[DFT (r2SCAN)] a-In-Zn-O (cation ratio In:Zn = 1:3), O atom (bonded to 3 In; 3.78 Å from the defect) at an O vacancy (charge +2; the missing O was bonded to 3 In and 1 Zn; nearest metals In at 2.0 Å, Zn at 2.3 Å, In at 2.4 Å, In at 2.7 Å and In at 3.5 Å) (remark: not checked against measurements; a learned potential made the glass; includes a lasting rearrangement of the glass; without the cell's charged background, about 0.2 eV higher per unit of positive charge; with the core hole its sign may differ): initial-state O 1s binding-energy shift (relative to its element's mean in the defect-free film) = -0.29 eV, initial-state O 1s binding-energy shift (relative to the same atom without the defect) = 0.23 eV
[DFT (r2SCAN)] single F atom inserted into amorphous W4N, in one cell, at the highest saddle of the easiest endless path, with nearby atoms W 2.03, W 2.11, W 2.12, W 2.58 Å away (remark: a learned potential made the glass): imaginary vibrational frequency of F in the fixed host (lowest of three modes) = 40 cm⁻¹, vibrational frequency of F in the fixed host (middle of three modes) = 367 cm⁻¹, vibrational frequency of F in the fixed host (highest of three modes) = 561 cm⁻¹
[BEEF-vdW on rev-vdW-DF2 geometries] unmodified rhodium (111), ordered monolayer of the carboxylic acid C13H10O2 (R-COOH → RCOO* + ½ H2, R = biphenyl-4-yl), surface density 3.22 molecules per nm², 1 in each cell (remark: not checked against measurements): reaction energy per molecule (from the uncoated surface and the gas, negative if favourable) = -0.99 eV, work function of the uncoated surface = 5.37 eV
[ωB97M-V/C-PCM//B3LYP-D4] NH3-assisted hydrolysis of the Si–N bond in the silicon nitride cluster model Si(NH2)F2-N(SiH3)2 in aqueous solution, 1 M etchant, 3 more waters treated explicitly, associative channel (remark: this method missed its lab check): Gibbs energy of the product complex relative to the separated reactants (25 °C) = -39.0 kJ/mol
[harmonic transition-state theory on r2SCAN+rVV10//rev-vdW-DF2] bond-breaking step CH2NC* → CH2* + CN* on η2-CuAl(001) (b < c < a) terminated in Al/Cu (remark: the same calculation in rev-vdW-DF2 missed its lab check on barriers): log10 of the forward rate constant in s⁻¹ (200 °C) = 2.6, log10 of the forward rate constant in s⁻¹ (300 °C) = 4.7, log10 of the forward rate constant in s⁻¹ (400 °C) = 6.2, log10 of the backward rate constant in s⁻¹ (300 °C, per site at unit coverages) = -1.9
[hybrid DFT (HSE06)] ordered In0.25Al0.75P [P-43m, No. 215], Ge replacing P (Ge_P), ordered alloy (remark: not checked against measurements): emission width at 300 K (electron capture at charge 0) = 0.33 eV
[DFT (r2SCAN)] V_O + 2H defect close to the HfSiO4/Si(001) interface, a-HfSiO4 region, 0.4 Å from interface 1 (top face of Si(001) facing HfSiO4) (remark: one site in one model; its depth differs with its charge; not checked against measurements): binding energy (positive if bound) relative to 2 free H atoms (Fermi level at the VBM of Si) = 5.06 eV
[r2SCAN ΔSCF] ordered Hf0.5Zr0.5O2 [Pc, No. 7], C–Sc complex (C_O–Sc_Hf), polar orthorhombic phase, Hf and Zr in alternate (001) planes, charge +1, on the O site with 2 Hf at 2.04 to 2.13 Å and 1 Zr at 2.17 Å, atom: Sc with 6 O at 2.10 to 2.18 Å and 1 C at 2.24 Å, part of the defect (remark: such values missed their lab check, which had only other elements; the ground state's spin is unsure): core-level Sc 2p binding-energy shift (relative to Sc on Hf's site at charge -1) = -0.67 eV, initial-state part of the Sc 2p shift (relative to Sc on Hf's site at charge -1) = -0.31 eV, final-state (screening) part of the Sc 2p shift (relative to Sc on Hf's site at charge -1) = -0.36 eV
[RPBE//r2SCAN+rVV10] (111) facet of SrF2, reaction Sr(CH3COO)2* → Sr vacancy + Sr(CH3COO)2(g) at a top Sr atom (originally bonded to 7 F), surface area of 1.29 nm² per cell (remark: not checked against measurements): desorption energy of the etch product = 3.50 eV
[harmonic transition-state theory on optB88-vdW//rev-vdW-DF2] surface dissociation of adsorbed I2 to 2 adsorbed I atoms on the aluminum-terminated (10-11) facet of Ni2Al3 (remark: the same calculation in rev-vdW-DF2 missed its lab check on barriers; no saddle, as the path falls straight to the products; a reactant or product has no intact minimum): log10 of the backward rate constant in s⁻¹ (300 °C, per site at unit coverages) = -11.9
[HISS] bixbyite In2O3 [Ia-3, No. 206], F–vacancy complex (F_O–Va_In), 6-fold O-coordinated In site, mean distance 2.19 Å, total magnetic moment 2 μB for q = +2 and 1 μB for q = +1 (remark: the same atoms are lower as another defect; the host also self-traps holes; such barriers missed their lab check, and real ones can be far lower): classical capture barrier from the configuration-coordinate curves (hole capture at charge +1) = 0.00 eV, Marcus capture barrier (hole capture at charge +1) = 0.00 eV
[r2SCAN+rVV10] H-saturated 4H-SiC(000-1), where each top C atom holds one H, etch step (*Si)3CH + O(g) → (*Si)3C• + OH(g) (O• taking H), surface area of 0.98 nm² per cell (remark: on the hexagonally stacked one of this polytype's two terraces): O-H distance at the transition state (a bond that the reaction forms) = 1.58 Å, C-H distance at the transition state (a bond that the reaction breaks) = 1.15 Å, lower bound on the transition state's imaginary frequency = 122 cm-1
[r2SCAN + defect scattering theory] Al2La [Fd-3m, No. 227], N–vacancy complex (N_i–Va_Al) (remark: not checked against measurements): residual resistivity in the dilute limit = 48.0 μΩ cm per at.%
[DFT (r2SCAN)] Al3Sc [Pm-3m, No. 221], L12 phase, uniaxially strained perpendicular to the (100) planes, in-plane lattice constrained: lowest phonon frequency (over a small supercell's wavevectors without the translations, negative if imaginary, at 9% tensile strain) = 3.25 THz, lowest phonon frequency (over a small supercell's wavevectors without the translations, negative if imaginary, at 12% tensile strain) = 1.70 THz
[optB88-vdW on rev-vdW-DF2 geometries] bare AlN(10-10), ordered monolayer of the thiol C11H22S (R-SH → RS* + H*, R = undec-10-enyl, H* on a surface anion), 2.59 molecules per nm², 2 per cell (remark: this kind of calculation missed its lab check; such changes were mostly too negative): change in work function on coating (the step in the vacuum level, with no band bending) = -0.57 eV
[HSE06+rVV10 on r2SCAN+rVV10 geometries] one V atom on suspended single-layer 1H-WSe2 with a vacancy cluster of one W plus three nearest-neighbour Se atoms, cut from the top face (remark: the same calculation in r2SCAN+rVV10 missed its lab check): binding energy (at its deepest site, against the free atom, positive if bound) = 5.31 eV, energy relative to an adatom on the pristine sheet (at its deepest site) = -4.09 eV
[transition-state theory on HSE06-D3(BJ)//r2SCAN+rVV10] otherwise H-passivated Si(110) surface, reaction SiH3CH3(g) → SiH3* + CH3* (dissociative adsorption) at two top atoms that face each other across a trough (bare Si and bare Si), A = 1.25 nm² per surface cell (remark: r2SCAN+rVV10 missed its lab check on barriers): log10 of the rate of crossing the barrier in s⁻¹ (from the gas at 1 Torr, per free site, 400 °C) = -0.2, log10 of the rate of crossing the barrier in s⁻¹ (from the gas at 1 Torr, per free site, 600 °C) = 0.3, log10 of the rate of crossing the barrier in s⁻¹ (from the gas at 1 Torr, per free site, 800 °C) = 0.7, log10 of the rate of crossing the barrier in s⁻¹ (from the gas at 1 Torr, per free site, 1000 °C) = 1.0, log10 of the rate constant of crossing the barrier in s⁻¹ (from the adsorbed state, 400 °C) = 6.7, log10 of the rate constant of crossing the barrier in s⁻¹ (from the adsorbed state, 600 °C) = 7.6
[transition-state theory on PBEsol with r2SCAN+rVV10's prefactor] a single Co adatom on Cu(111) with Zr in a quarter of its top layer (remark: not checked against measurements; the adatom is metastable, as it's lower once it enters or rearranges the surface; functionals disagree on its spin; the added element's arrangement is assumed): rate per path of hopping in the easiest direction (25 °C) = 2.1e+06 s⁻¹, rate per path of hopping in the easiest direction (100 °C) = 3.9e+07 s⁻¹, rate per path of hopping in the easiest direction (250 °C) = 1.1e+09 s⁻¹, rate per path of hopping in the easiest direction (400 °C) = 6.9e+09 s⁻¹
[r2SCAN+rVV10] (101)-oriented alpha-cristobalite SiO2 with 4.9 Q3 Si-OH surface sites per nm², band of the rock of CH3 bonded to N (mixed with the antisymmetric deformation of CH3 bonded to N; the highest in wavenumber of 3 such; 3 modes per cell) at the reacting site after the step La-O-H* + Hf(NMe2)4 → La-O-Hf(NMe2)3* + HNMe2 (earlier: LaCp3 binds at O-H and loses Cp as CpH, then H2O replaces the grafted group's Cp with OH, releasing CpH (twice)), in-plane cell area of 1.6 nm² (remark: such values missed their lab check in r2SCAN+rVV10; other bonds also changed, which the equation doesn't show; the product may have lower forms): harmonic wavenumber (intensity-weighted mean) = 1275 cm-1
[HSE06-D3(BJ)//r2SCAN+rVV10 with a CCSD(T) cluster correction] germanium (100) surface in the 2×1 reconstruction with one fluorine atom at each end of every dimer, etch step (*Ge)2(*GeF)GeF + H2O(g) → (*Ge)2(*GeF)Ge(OH) + HF(g) (H2O replacing F), simulation cell of 1.28 nm² (remark: not checked against measurements): adsorption energy before reaction (negative if bound) = -0.63 eV, reaction energy (from the separated reactants to the separated products) = 0.09 eV, reaction energy (from the separated reactants to the adsorbed products, before desorption) = -0.39 eV, desorption energy of the gaseous product = 0.48 eV
[HSE06 on r2SCAN geometries] amorphous indium gallium zinc oxide with an atomic ratio of In:Ga:Zn = 2:3:1, O atom (bonded to 1 In, 2 Ga and 1 Zn; 3.56 Å from the defect) at interstitial H (charge -1; as a hydroxyl; nearest metals Ga at 2.5 Å, In at 2.7 Å, Ga at 2.9 Å, In at 2.9 Å and Ga at 3.1 Å) (remark: such values missed their lab check; a learned potential made the glass; metals trap two of the electrons, and in HSE06 such forms are almost never as stable as charge +1): quadrupole coupling C_Q of ¹⁷O = -3.27 MHz
[DFT (PBEsol)] Ti-substituted Pca2₁ ZrO2, 12.5% of cation sites, (001) thin film, in-plane biaxial strain -2%, one Zr28Ti4O64 quasirandom supercell, homogeneous ferroelectric switching with the path passing through the tetragonal polymorph (remark: not checked against measurements): switching barrier = 51.5 meV per formula unit, energy of the reversed state relative to the start, with the dopants left in place = 2.4 meV per formula unit, spontaneous polarization (half the charge switched along c) = 63.1 μC/cm²
[rev-vdW-DF2] Mo(110) (clean), band of the rock of CH3 bonded to N (mixed with the antisymmetric N-C stretch of CH3 bonded to N; the 4th highest in wavenumber of 4 such; one mode per cell) at the reacting site before the step NMe2* → NMe* + CH3* (earlier: NMe2 is adsorbed alone), in-plane cell area of 1.1 nm² (remark: such values missed their lab check in r2SCAN+rVV10): harmonic wavenumber = 994 cm-1
[r2SCAN+rVV10] antipolar orthorhombic (Pbca) Hf0.5Zr0.5O2 with Al on 6.25% of the cation sites and Cl on 3.12% of the anion sites, stress-free, one quasi-random Hf15Zr15Al2O62Cl2 cell: mean Bader charge of Al = 2.58 e, mean Bader charge of Hf = 2.72 e, mean Bader charge of Zr = 2.68 e, mean Bader charge of O = -1.36 e, mean Bader charge of Cl = -0.79 e
[HSE06 on r2SCAN+rVV10 geometries] dysprosium-doped AlN, hexagonal BN-like polymorph with planarity enforced, 25% cation-site doping, σ = 0, single SQS configuration, Al36Dy12N48 (remark: not checked against measurements; 4f levels left out): highest filled level relative to the wurtzite phase's (aligned at the anions) = 1.10 eV, lowest empty level relative to the wurtzite phase's (aligned at the anions) = -0.41 eV
[PBEsol ΔSCF on HSE06 geometries] atomistic model 3 of SiO2 on the (001) surface of silicon, Si atom (bonded to 1 H at 1.51 Å and 3 Si at 2.35 Å; bonded to the added H; 5.0 Å into the Si from the interface) at a Si vacancy with added 3 H (charge -1; 3.3 Å into the Si from the interface) in a stack (remark: atoms' shifts narrowly missed their lab check; one small model of the interface; the frozen core made Si's shifts 12% too large in test molecules): core-level Si 2p binding-energy shift (relative to the same atom without the defect) = -0.50 eV, initial-state part of the Si 2p shift (relative to the same atom without the defect) = -0.57 eV, final-state (screening) part of the Si 2p shift (relative to the same atom without the defect) = 0.07 eV
[DFT (r2SCAN)] a-Ga-Zn-O (cation ratio Ga:Zn = 1:5), Zn atom (with a share of the trapped electrons; neighbours O at 1.94, 1.98 and 2.46 Å; nearest metal Ga at 2.42 Å; 1.51 Å from the defect) at an O vacancy with one H 2.8 Å away (charge -1; as H on metal; the missing O was bonded to 1 Ga and 2 Zn; the metals nearest to the vacant site are Zn at 1.5 Å, Ga at 1.6 Å, Zn at 1.9 Å, Zn at 3.2 Å and Zn at 3.5 Å) (remark: not checked against measurements; a learned potential made the glass; metals trap two of the electrons, and in HSE06 such forms are almost never as stable as charge +1; without the cell's charged background, about 0.2 eV higher per unit of positive charge; with the core hole its sign may differ): initial-state Zn 1s binding-energy shift (relative to its element's mean in the defect-free film) = 0.73 eV, initial-state Zn 1s binding-energy shift (relative to the same atom without the defect) = 0.77 eV
[RPBE on PBEsol geometries] Pt [Fm-3m, No. 225], N interstitial at the 60° 1/2⟨110⟩ dislocation, slip vector 1/2⟨110⟩ on (111), line sense along ⟨110⟩, one defect per 8.3 Å of dislocation length (remark: the same calculation in r2SCAN missed its lab check in other metals): binding energy to the dislocation (positive if they attract) = 0.72 eV
[DFT (r2SCAN)] amorphous In-Ga-Zn oxide (In:Ga:Zn = 2:1:3), O atom (bonded to 2 In and 1 Ga; 2.83 Å from the defect) at an O vacancy holding one H (charge -1; as H on metal; the missing O was bonded to 2 In and 2 Zn; nearest metals In at 1.4 Å, In at 2.3 Å, Zn at 2.4 Å, Zn at 3.1 Å and Zn at 3.1 Å) (remark: such values missed their lab check; a learned potential made the glass; it may ionize in a larger cell; metals trap two of the electrons, and in HSE06 such forms are almost never as stable as charge +1): quadrupole coupling C_Q of ¹⁷O = 4.46 MHz, field-gradient asymmetry η = 0.24
[harmonic transition-state theory on rev-vdW-DF2] splitting of IrCl(CO)3* into IrCl(CO)2* and CO* on the (111) face of iridium with preadsorbed zinc at 15.5 × 10¹⁴ cm⁻², in-plane cell area 1.03 nm² (remark: this method missed its lab check on clean surfaces' barriers; the barrier may be too high, as the path starts above the reactants' lowest state; the path may rise further; only an estimate, as no saddle converged; may be too fast, as any rise to the separated fragments isn't counted; further bonds break past the saddle): log10 of the reaction probability per collision from the gas (300 °C) = -4.7
[DFT (r2SCAN)] monoclinic HfO2 [P21/c, No. 14], Ca–Zr complex (Ca_Hf–Zr_Hf), charge -2, atom: Zr with 7 O at 1.96 to 2.30 Å, part of the defect: Bader charge of Zr (ground state) = 2.63 e
[DD-RSH-CAM] ordered Mg0.125Zn0.875Se [F-43m, No. 216], Nb replacing Zn (Nb_Zn), ordered alloy, Wyckoff position 4b, coordinated by 4 Se at an average distance of 2.47 Å: lowest stable charge = 0.00 e